First-principles data

compound	space group	system	method	remark	result
reaction SiH4* + Br* -> SiH3* + HBr* on silicon-terminated NbSi2(10-12) precovered with 6.5 Br/nm²	-	supercell area of 1.53 nm²	rev-vdW-DF2	this method missed its lab check on clean surfaces' barriers; the surface itself rearranges; the barrier may be too high, as the path starts above the reactants' lowest state; the layer rearranges into a higher form than its reference, and a lower one may exist	E_act vs. separately adsorbed reactants 2.07 eV; reverse activation barrier from the separately adsorbed products 1.65 eV
3C-SiC	F-43m	Al on Si's site next to B on Si's site, 3C polytype, charge -1, spin 1/2, about Cs symmetry, nucleus: C with 1 B at 1.86 Å and 3 Si at 1.88 to 1.89 Å, 2.74 Å from the atom with the most spin	r2SCAN on HSE06 geometries	in a test radical the isotropic part was over 25% off the all-electron value	carbon-13 contact hyperfine coupling 61.1 MHz; b(¹³C) (where A∥ = a + 2b) 15.0 MHz
the first transition state in the aqueous oxidation of the Si-Si bond of Si(OH)3-SiH(SiH3)2 (a cluster model of silicon) by H2O2	-	3 further explicit waters, etchant at 1 mol/L, multistep oxidation; at this point: Si-O forms and H transfer	ωB97M-V/SMD//B3LYP-D4	-	Wiberg bond order between the central Si and the leaving Si 0.85; intrinsic atomic orbital (IAO) charge on the Si center 1.54 e; IAO charge on the leaving Si -0.09 e; Wiberg bond order (WBO) of the forming silicon–oxygen bond 0.36
α-quartz SiO2(0001) bearing 9.7 nm⁻² geminal silanols, OH-to-F exchanged at 6.3 nm⁻²	-	one impact of a neutral 50 eV Ar atom, θ = 0°, impact parameters 0.42 Å to the topmost F and 1.70 Å to H 0.1 Å below the top, T = 0 K, depth z positive into the slab from the highest host atom, z < 0 above it	r2SCAN molecular dynamics	the total energy wasn't well conserved; one trajectory, not a mean	increase in potential energy at t = 29.4 fs 9.75 eV; increase in potential energy at t = 39.9 fs 16.98 eV; increase in potential energy at t = 95.5 fs 30.83 eV; increase in potential energy at t = 131.1 fs 31.23 eV; increase in potential energy at t = 157.7 fs 25.57 eV; increase in potential energy at t = 210.6 fs 21.97 eV